Computed values

A vacancy of Si in β-Si3N4 in P63/m (net spin 1 μB at charge -3 and 0 μB at charge -4) was studied in r2SCAN meta-GGA (remark: an unsure charge correction; this method missed its lab check), where its trap level E$_t$ − E$_v$ (−3/−4) equals 2.82 eV and its trap depth E$_c$ − E$_t$ (−3/−4) equals 2.17 eV.
Ba on C's site in C in Fd-3m was studied in DD-RSH-CAM (remark: not converged with the cell's size), where its trap level E$_t$ − E$_v$ (−1/−2) equals 4.25 eV and its trap depth E$_c$ − E$_t$ (−1/−2) equals 1.31 eV.